| compound | case | functional | remark | through-thickness electric field in the film (positive along P, negative against it) [MV/cm] |
|---|---|---|---|---|
| a shorted capacitor of tetragonal (P4mm) BaTiO3 (001) between Pt(001) electrodes | 17 cation planes thick, ending in BaO, fcc Pt strained to fit the film, abrupt single-domain model, with Pb in place of all the outermost cations at its top interface, polarized away from the top interface | RPBE on r²SCAN+rVV10 geometries | not checked against measurements | 0.8 |
| shorted capacitor of polar (Pca21) Hf0.5Zr0.5O2 (001) on Ti-ended TiN(111) and under W(110) | 8 cation planes thick, ordered alloy, rock-salt TiN and bcc W strained to fit the film, abrupt single-domain model, polarization counted from cubic fluorite, polarized away from the top interface | PBEsol on r²SCAN+rVV10 geometries | not checked against measurements; the film became distorted at an interface | -5.0 |
| wurtzite-type Al0.75Y0.25N(0001) capacitor with N-terminated ZrN(111) electrodes at zero bias | single-domain film of 8 cation layers, zigzag-chain ordering of the minority cation, NaCl-type ZrN coherently strained to the film | PBEsol on r²SCAN+rVV10 geometries | not checked against measurements; an electrode reconstructed; an interface reacted | -4.1 |
| shorted metal-ferroelectric-metal structure of Pca2_1 ZrO2(001) with Ti-terminated TiN(111) as top and bottom electrodes | d = 10 cation planes, B1-phase TiN strained to be commensurate with the film, one domain, abrupt junctions, P referred to the cubic fluorite parent phase | r²SCAN+rVV10 | not checked against measurements; a band edge is near the Fermi level in r2SCAN+rVV10, so carriers may spill into the film | -3.1 |
| shorted FeCAP made of (001)-oriented Pca21 Hf0.5Zr0.5O2 and W(110) electrodes | 8 cation planes thick, ordered alloy, bcc W strained to fit the film, single domain, polarization counted from cubic fluorite, with Si in place of all the outermost cations at its top interface, polarized away from the top interface | r²SCAN+rVV10 | not checked against measurements; an interface reacted | 0.9 |
| shorted MIM structure with rhodium-terminated RhAl(001) plates and a (001)-oriented P4mm PbZr0.5Ti0.5O3 insulator | 16 cation planes thick, ending in (Zr,Ti)O2 below and PbO above, ordered alloy, CsCl-type RhAl strained to fit the film, abrupt single-domain model, polarized toward the top interface | TASK on r²SCAN+rVV10 geometries | not checked against measurements; the electrode is strained by up to 5.2% | -1.8 |
| shorted metal-ferroelectric-metal structure of Pca2_1 Hf0.5Zr0.5O2(001) with N-terminated TiN(111) as top and bottom electrodes | cation-ordered alloy, 8 cation planes thick, rocksalt TiN coherently strained to the film, sharp interfaces, no domain walls, P with respect to cubic fluorite, hydrogen excess of 1/2 per outermost cation at the upper interface, P toward that interface | PBEsol on r²SCAN+rVV10 geometries | not checked against measurements; an electrode reconstructed | 7.1 |
| shorted metal-ferroelectric-metal structure of Pca2_1 HfO2(001) with Nb-terminated NbN(111) as top and bottom electrodes | d = 8 cation planes, B1-phase NbN strained to be commensurate with the film, one domain, abrupt junctions, P referred to the cubic fluorite parent phase | RPBE on r²SCAN+rVV10 geometries | not checked against measurements | 4.7 |
| shorted capacitor of wurtzite Al0.67Sc0.33N (0001) on Pt(111) and under Ti(0001) | 8 cation planes thick, ordered alloy with zigzag chains of the rarer cation, fcc Pt and hcp Ti strained to fit the film, single domain, polarized toward the top interface | TASK on r²SCAN+rVV10 geometries | not checked against measurements; an electrode reconstructed; an interface reacted | -4.5 |
| short-circuited NiSi2/o-ZrO2/NiSi2 heterostructure (polar Pca2_1 phase, Ni-terminated electrodes, all layers (001)-oriented) | ferroelectric: 8 cation layers, single domain, electrodes: fluorite-type NiSi2 strained to the ferroelectric, interfaces: abrupt, polarization reference: cubic fluorite | PBEsol on r²SCAN+rVV10 geometries | not checked against measurements; the electrode is strained by up to 5.8% | 3.3 |
| shorted FeCAP made of (001)-oriented Pca21 ZrO2 and Au(111) electrodes | MFM stack with abrupt interfaces, single-domain FE of 8 cation layers, FCC gold strained to the FE lattice, P counted from nonpolar cubic fluorite | LDA on r²SCAN+rVV10 geometries | not checked against measurements; an electrode reconstructed | 0.9 |
| wurtzite-type Al0.67Sc0.33N(0001) capacitor with Ti-terminated TiN(111) electrodes at zero bias | thickness 8 cation planes, minority-cation zigzag chains, B1 TiN at the film's in-plane lattice, abrupt single-domain model, top electrode's interfacial metal atoms all swapped for Ta, P pointing up, toward the top interface | r²SCAN+rVV10 | not checked against measurements; the electrode is strained by up to 5.6% | 5.0 |